{"compound": "ruthenium (0001) bearing a complete H adlayer in the fcc positions", "system": "intact adsorbed Zr(NMe2)4, coverage 0.99 per nm²", "method": "r²SCAN on r²SCAN+rVV10 geometries", "remark": "partly dissociated, with a bond stretched by over 18%; a bond of the surface opens", "electron work function (EWF) with adsorbate [eV]": 3.72}